PBEsol run on α-cristobalite SiO2(101) with 4.9 single silanols per nm², band of the rock of CH3 bonded to C (the higher in wavenumber of 2 such; one mode per cell) at the reacting site after the step O-H* + Hf(MeCp)2Me(OMe) → O-Hf(MeCp)Me(OMe)* + MeCpH, 1.6 nm² cell (remark: not checked against measurements; the product may have lower forms) finished: infrared intensity (per cell, field normal to the surface) = 4.3 km/mol
RPBE//rev-vdW-DF2 run on reaction Ti(C6H6)2(g) + 3 AlH3(N(CH3)3)(g) → Al3Ti(s) + C6H6(g) + 3 N(CH3)3(g) + CH3CH2CH3(g) + 5/4 C2H4(g) + 1/2 CH4(g) (remark: this method missed its lab check, putting depositions too far uphill) finished: electronic reaction energy = -4.99 eV, reaction free energy with each gas at 1 bar (200 °C) = -6.24 eV, reaction free energy with each gas at 1 bar (300 °C) = -6.62 eV, reaction free energy with each gas at 1 bar (400 °C) = -6.99 eV
transition-state theory on r²SCAN+rVV10 run on single N atom adsorbed on Mo(211) (remark: this method missed its lab check on barriers; the program warned about an electronic state; the slab's magnetism may be an artefact) finished: rate per path of hopping in the second easiest direction (25 °C) = 1.7e-06 s⁻¹, rate per path of hopping in the second easiest direction (100 °C) = 0.010 s⁻¹, rate per path of hopping in the second easiest direction (250 °C) = 190 s⁻¹, rate per path of hopping in the second easiest direction (400 °C) = 46000 s⁻¹
PBEsol run on perovskite-phase BaZrO3 with 1 magnesium and 1 tungsten co-substituted for zirconium in every 8 formula units, lowest-energy configuration found, zero stress, space group C2/m, pseudocubic axes with a ≤ b ≤ c (remark: not checked against measurements) finished: lattice constant a = 4.143 Å, lattice constant b = 4.143 Å, lattice constant c = 4.164 Å, volume per formula unit = 71.49 Å³, mean bond angle at the anions that join octahedra = 173.6 degrees, largest deviation of a cell angle from 90° = 0.1 degrees
B3LYP-D4/C-PCM with no outer waters run on [Cr(C4H5O6)(H2O)4]2+ cation in aqueous media, octahedral, quartet, ligand bound by 1 alcohol OH and 1 carboxyl O, protonated at alcohol O, carboxyl O and coordinated alcohol O; ligand, in any protonation state: L-tartrate finished: bond length from Cr to the ligand's carboxyl O = 1.923 Å, bond length from Cr to the ligand's alcohol OH = 1.991 Å, shortest bond length from Cr to water = 1.998 Å, longest bond length from Cr to water = 2.021 Å
r2SCAN run on Ni3Si (trinickel silicide) in Pm-3m, Zr on the Ni site (ZrNi), element-rich limits at μi = μi(pure element) or where a vacancy formation energy reaches zero, other compounds neglected (remark: not checked against measurements) finished: solution energy (Ni-rich, Zr from bulk Zr) = 1.10 eV, solution energy (Si-rich, Zr from bulk Zr) = 0.52 eV
rev-vdW-DF2 run on reaction CoCp(CO)2(g) + 6 O2(g) → Co(s) + 7 CO2(g) + 5/2 H2(g) (remark: this method missed its lab check, putting depositions too far uphill) finished: electronic reaction energy = -24.97 eV, reaction free energy with each gas at 1 bar (200 °C) = -26.32 eV, reaction free energy with each gas at 1 bar (300 °C) = -26.56 eV, reaction free energy with each gas at 1 bar (400 °C) = -26.80 eV
HISS + one-dimensional multiphonon theory with HSE06 coupling run on beta-silicon nitride, O–P complex (O_i–P_Si), μ_tot(q = +1) = 0 μB, μ_tot(q = 0) = 1 μB, q = 0 in a metastable atomic configuration (remark: the pair isn't bound at some charges; the carrier changes its orbital on the way; from an extrapolated curve; near or past the s-wave limit, so it only shows fast capture; such values missed their lab check badly, and real capture can be far faster) finished: direct multiphonon capture cross-section at 300 K (electron capture at charge +1) = 5.1e-13 cm²
r2SCAN run on ZnO (space group P6_3mc) doped with 5.9×10²⁰ cm⁻³ of Mo replacing 1.39% of the Zn atoms, neutral dopant in a 3m configuration, repeated periodically, cell clamped at the dopant-free r2SCAN lattice, SO coupling ignored (remark: not checked against measurements) finished: share of the conduction band edge on Mo = 0.8 %, spin splitting of the conduction band edge (minority minus majority) = 0.014 eV
ωB97X-D3(BJ) run on gaseous Cu(acac)(NMe3), name: (acetylacetonato)(trimethylamine)copper finished: Hirshfeld charge on the Cu atom = 0.30 e, Hirshfeld charge on the acetylacetonato ligand = -0.48 e, Hirshfeld charge on the trimethylamine ligand = 0.18 e
ωB97M-V//ωB97X-D3(BJ) run on gas-phase dissociation BMe2(SiMe3)⁻ → BMe(SiMe3) + CH3⁻ (remark: not checked against measurements; more diffuse functions might bind the anion more; the ion is at best metastable) finished: dissociation energy at 0 K = 4.12 eV
harmonic transition-state theory on RPBE//rev-vdW-DF2 run on the reaction Ni(tmeda)Cl2* + AlI3* → Ni(tmeda)Cl* + AlClI3* on Al-terminated NiAl(100), tmeda: tetramethylethylenediamine (remark: the barrier may be far too high, as the path may not begin at the reactant's lowest pose; only an estimate, as no saddle converged; further bonds break past the saddle) finished: log10 of the forward rate constant in s⁻¹ (200 °C, per site at unit coverages) = 12.9, log10 of the forward rate constant in s⁻¹ (300 °C, per site at unit coverages) = 13.0, log10 of the forward rate constant in s⁻¹ (400 °C, per site at unit coverages) = 13.0
RPBE//r²SCAN+rVV10 run on (2×1)-reconstructed Si0.5Ge0.5(100) surface with each dimer atom terminated by one chlorine atom, etch step (*Si)GeCl3 + *Ge-Cl → *Si + *Ge + GeCl4(g) (GeCl4 leaving, with a neighbour's Cl; once the site has reacted with 2 Cl2), at the Ge that starts bonded to Cl at 2.18, Cl at 2.18, Cl at 2.19, Cl at 2.78 and Si at 2.53 Å, whose 2.53 Å bond breaks, 1.22 nm² cell (remark: r2SCAN+rVV10 missed its lab check on desorption; includes the strain of a crowded layer; may include the relief of strain in an etched pit; one random arrangement of the alloy) finished: reaction energy (to the separated products) = -3.10 eV, desorption energy of the gaseous product = -0.69 eV
PBEsol on HSE06 geometries run on Si3N4 on the polar faces of GaN, N vacancy (charge -1; 6.0 Å into the GaN from the interface at the N face (000-1) of GaN; nearest its centre are Ga at 1.8 Å, Ga at 1.8 Å and Ga at 1.8 Å) in a stack (remark: atoms' shifts narrowly missed their lab check; one small model of the interface) finished: initial-state Ga 2p binding-energy shift caused by the defect (mean over 4 atoms 1.8 Å from the defect's centre) = -0.33 eV, initial-state N 1s binding-energy shift caused by the defect (one atom 3.0 Å from the defect's centre) = -0.16 eV, initial-state N 1s binding-energy shift caused by the defect (mean over 2 atoms 3.1 Å from the defect's centre, the lower in value of 2 sorts there) = -0.30 eV, initial-state N 1s binding-energy shift caused by the defect (mean over 2 atoms 3.1 Å from the defect's centre, the higher in value of 2 sorts there) = -0.25 eV, initial-state Ga 2p binding-energy shift caused by the defect (one atom 3.1 Å from the defect's centre) = -0.37 eV, initial-state N 1s binding-energy shift caused by the defect (mean over 3 atoms 3.2 Å from the defect's centre) = -0.49 eV
HISS + transition-state theory with r²SCAN prefactors run on interstitial hydrogen in low-density amorphous InGaZnO4 (4.75 g/cm³), 168-atom model no. 3 (remark: a learned potential made the glass; the activation energy is too high, to judge by measurements) finished: log10 of the diffusivity's Arrhenius prefactor in cm²/s (charge +1, 100 to 400 °C) = -1.7
RPBE run on Si migration in bulk W (remark: the same calculation in r2SCAN missed its lab check) finished: activation energy including any defect formation = 4.69 eV
r²SCAN ΔSCF on r²SCAN+rVV10 geometries run on hydroxylated wz-ZnO(0001) (5.6 μ-OH nm⁻²), surface Zn atom (bonded to 4 O, and to F of the adsorbate; 1.1 Å below the adsorbate-free surface's top heavy atom) beside intact adsorbed ClF3, adsorbed at a surface density of 0.92 × 10¹⁴ per cm² (remark: its lab check passed, but had no case like this; the slab has an unscreened polarization field; partly dissociated, with a bond stretched by over 18%; the slab's own field lowers the top's lines by roughly 0.2 eV against the substrate's; its calibration, in a metal, may not carry over; at best metastable, as a reacted form is lower; a bond of the surface opens) finished: core-level Zn 2p3/2 binding energy (from the vacuum level of the adsorbate-free surface, calibrated to one measured line) = 1024.33 eV
LAK on r²SCAN geometries run on indium zinc oxide (amorphous, 1 In per 5 Zn), Zn atom (bonded to 4 O; 3.97 Å from the defect) at an O vacancy holding two H (charge 0; as two H on metals; the missing O was bonded to 4 Zn; nearest metals Zn at 1.9 Å, Zn at 1.9 Å, Zn at 2.3 Å, Zn at 2.4 Å and Zn at 3.1 Å) (remark: such values missed their lab check; a learned potential made the glass) finished: quadrupole coupling C_Q of ⁶⁷Zn = -14.1 MHz
HSE06 run on Ge dangling bond backed by Si_2Ge, with added O, in the interface region of SiO2 on a strain-relaxed Si0.5Ge0.5(001) substrate, 0.9 Å deep in Si0.5Ge0.5, measured from interface 1 (remark: one site in one model; a lower structure may be missing; the passivant also bonds to other atoms; its rebonding leaves an atom further out short of a bond; this method missed its lab check) finished: transition level above valence band of Si0.5Ge0.5 (+1/0) = 0.05 eV, transition level above valence band of Si0.5Ge0.5 (0/-1) = 0.77 eV
harmonic transition-state theory on rev-vdW-DF2 run on the reaction AlH2F* → AlH2* + F* on Al-terminated D023-ZrAl3(110) (remark: this method missed its lab check on barriers) finished: log10 of the forward rate constant in s⁻¹ (200 °C) = 7.7, log10 of the forward rate constant in s⁻¹ (300 °C) = 8.6, log10 of the forward rate constant in s⁻¹ (400 °C) = 9.3, log10 of the backward rate constant in s⁻¹ (300 °C, per site at unit coverages) = 10.2, log10 of the reaction probability per collision from the gas (300 °C) = 0.0
PBEsol with a finer k-mesh on r²SCAN+rVV10 geometries run on ferroelectric o-phase (Pca21) Hf0.5Zr0.5O2 (001) layer between two grounded W (110) contacts, 8 cation planes thick, ordered alloy, bcc W strained to fit the film, abrupt single-domain model, polarization counted from cubic fluorite, with Mo in place of the metal of the electrode's first plane at its top interface, at the top electrode (remark: the same calculation in r2SCAN+rVV10 missed its lab check; includes any change in the interface's bonding) finished: change in the electron barrier on polarization switching (pointing away from the electrode minus toward it) = -0.01 eV
ωB97M-V//r²SCAN+rVV10 run on clean AlN (10-10), reaction C3H8(g) → CH(CH3)2* + H* (dissociative adsorption; CH(CH3)2 goes to the Al atom and H to the N atom) at two bonded surface atoms (bare Al and bare N), in-plane supercell area 1.23 nm² (remark: r2SCAN+rVV10 missed its lab check on barriers) finished: activation barrier (from the adsorbed state) = 1.02 eV, transition-state energy (relative to the separated reactants) = 0.38 eV, reverse barrier = 2.05 eV, overall barrier (largest rise from any state to a later one) = 1.02 eV
r²SCAN+rVV10 on rescaled r²SCAN geometries run on TaN (tantalum nitride) in P-62m, Ar at an interstitial site (Ar_i), Ar(g) → Ar at the minimum-energy site, neighbors: 4 Ta, 6 N (remark: not checked against measurements; the small cell strains the interstitial, raising its energy) finished: solution energy (without zero-point energy) = 13.13 eV, solution energy (with zero-point energy from r2SCAN) = 13.21 eV
HSE06 run on α-Al2O3 in R-3c, Ga on Al's site next to interstitial Cu, charge +2, spin 1/2, about C1 symmetry, nucleus: Cu with 6 O at 1.90 to 2.04 Å and 2 Al at 2.24 to 2.25 Å, part of the defect and with the most spin (remark: transition-metal guests' couplings missed their lab check; much of the isotropic part may be the PAW potential's error; the orbital term is left out, and may be large) finished: isotropic ⁶³Cu hyperfine coupling a = -236 MHz
TASK on r²SCAN geometries run on BP (F-43m) with Ge on 1.56% of the B sites (6.7×10²⁰ cm⁻³), periodic array of neutral dopants, at the undoped r2SCAN lattice, no spin-orbit coupling (remark: not checked against measurements) finished: Fermi level above the conduction band edge (undoped host with as many electrons in jellium) = 0.199 eV
DD-PBE0 on HSE06 geometries run on monoclinic zirconia, Ta–Sr complex (TaZr–SrZr), charge -2, spin 1/2, about C1 symmetry, nucleus: Zr with 7 O at 1.99 to 2.32 Å, 3.92 Å from the atom with the most spin finished: net spin on the atom (in its Voronoi cell) = 0.035 electrons
HSE06 at r²SCAN's lattice run on zinc-blende gallium antimonide in F-43m, H–Be complex (H_i–Be_Ga), defect charge 0, point group C3v finished: bond length Be-H (at the defect, 64-site cell, one k-point) = 1.578 Å
PBE0-D3(BJ)/SMD//B3LYP-D4 run on rupture of the Si-O bond of Si(OH)2-O in cyclic Si(OH)2O(SiH2O)3 by HF in water, Si(OH)2O(SiH2O)3 serving as a cluster model of SiO2, associative attack at 1 molar etchant, with 3 more water molecules included explicitly (remark: this method missed its lab check; in ωB97M-V/SMD it lies below a neighboring minimum, so is no barrier from that side) finished: Gibbs energy of the second transition state relative to the separated reactants (H transfer, 25 °C) = 33.8 kJ/mol
r2SCAN run on indium gallium oxide (amorphous, 1 In per 2 Ga), O atom (bonded to 2 In and 1 Ga; 2.91 Å from the defect) at an O vacancy (charge 0; the missing O was bonded to 2 In and 1 Ga; nearest metals Ga at 1.5 Å, In at 1.8 Å, In at 2.3 Å, Ga at 3.4 Å and Ga at 3.4 Å) (remark: not checked against measurements; a learned potential made the glass; with the core hole its sign may differ) finished: initial-state O 1s binding-energy shift (relative to its element's mean in the defect-free film) = -0.34 eV, initial-state O 1s binding-energy shift (relative to the same atom without the defect) = -0.14 eV
HSE06 ΔSCF on r²SCAN+rVV10 geometries run on hydroxylated monoclinic HfO2(001) surface (7.6 bridging OH/nm²), O atom (in C5HF6O2; bonded to C; accepting 2 H bonds from O) of reacted hexafluoroacetylacetone (enol) (split into C5HF6O2 (on Hf) and H (on O)), adsorbed at a surface density of 0.95 × 10¹⁴ per cm² (remark: its lab check passed, but had no case like this; other products may be lower) finished: core-level O 1s binding energy (from the vacuum level of the adsorbate-free surface, calibrated to one measured line) = 536.89 eV, core-level O 1s binding-energy shift (relative to the substrate's own line) = 1.58 eV
r2SCAN run on non-crystalline In–Ga–Zn oxide with [In]:[Ga]:[Zn] = 1:2:1, Zn atom (bonded to 4 O; 3.94 Å from the defect) at an O vacancy holding one H (charge +1; as H on metal; the missing O was bonded to 2 In and 1 Ga; nearest metals Ga at 1.9 Å, In at 2.3 Å, In at 2.3 Å, Zn at 3.0 Å and In at 3.7 Å) (remark: such values missed their lab check; a learned potential made the glass) finished: quadrupole coupling C_Q of ⁶⁷Zn = 13.1 MHz, field-gradient asymmetry η = 0.44
r²SCAN with HSE06 band edges run on diamond cubic silicon, Li at a substitutional site (LiSi), best-case growth conditions for incorporation, μ_Li = -0.42 eV and μ_Si = 0 eV with the elemental standard states as zero (remark: not checked against measurements) finished: formation energy with Fermi level at valence band top (charge +2) = 3.28 eV